Q: What does rev-vdW-DF2 give for the reaction SiH4* + Cl* → SiH3* + HCl* on Si-terminated MnP-type RhSi(011) (axes b < a < c) precovered with 8.8 Cl per nm² (periodic surface cell of 1.58 square nanometres) (remark: DFT didn't follow the whole path)?
A: The TS Si···H distance (bond cleavage) is 2.11 angstrom, the forming H-Cl bond distance at the TS is 1.45 angstrom, the abs(ν_imag) at the TS, rigid slab is 480 cm⁻¹, the Bader charge on the adsorbate in the transition state (net) is 0.21 e and the zero-point energy contribution to the forward activation barrier is -0.08 eV.

Task: estimate the rev-vdW-DF2 result for the reaction Si3H8* → SiH3SiHSiH3* + H* on Si-terminated NbSi2(10-12) precovered with 13.7 Si per nm² (1.53 nm² cell) (remark: the layer has a lower arrangement that the search missed).
Answer: TS Si···H distance (bond cleavage) 1.74 angstrom, abs(ν_imag) at the TS, rigid slab 199 cm⁻¹, Bader charge on the adsorbate in the transition state (net) -0.28 e and zero-point energy contribution to the forward activation barrier -0.07 eV

Q: What does rev-vdW-DF2 give for the reaction SiHCl3* → SiCl3* + H* on Ni/Si-terminated NiSi(111) precovered with 1.9 dmap per nm² (1.54 nm² cell, dmap: 1-dimethylamino-2-propoxide) (remark: the layer has a lower arrangement that the search missed; the barrier may be too low, as DFT didn't follow the whole path)?
A: The TS Si···H distance (bond cleavage) is 1.77 angstrom, the abs(ν_imag) at the TS, rigid slab is 621 cm⁻¹, the Bader charge on the adsorbate in the transition state (net) is -0.47 e and the zero-point energy contribution to the forward activation barrier is -0.14 eV.

Task: estimate the rev-vdW-DF2 result for the surface reaction SiH3CH3* → SiH2CH3* + H* on the (110) face of CsCl-type RuSi with mixed Ru–Si termination and 3.1 preadsorbed PF3 per nm² (periodic surface cell of 0.97 square nanometres).
Answer: TS Si···H distance (bond cleavage) 3.28 angstrom, abs(ν_imag) at the TS, rigid slab 447 cm⁻¹, Bader charge on the adsorbate in the transition state (net) -0.11 e and zero-point energy contribution to the forward activation barrier -0.07 eV

Q: What does rev-vdW-DF2 give for the SiH2I2* → SiHI2* + H* step on Si-terminated NiSi2(111) at a CO precoverage of 7.8 nm⁻² (periodic surface cell of 1.15 square nanometres) (remark: the layer has a lower arrangement that the search missed; the surface itself rearranges; counts from the reactant's rearranged layer; the top may be too high, as its layer is in a higher form than the reactant's; the layer is metastable)?
A: The TS Si···H distance (bond cleavage) is 1.81 angstrom, the abs(ν_imag) at the TS, rigid slab is 168 cm⁻¹, the Bader charge on the adsorbate in the transition state (net) is -0.25 e and the zero-point energy contribution to the forward activation barrier is -0.07 eV.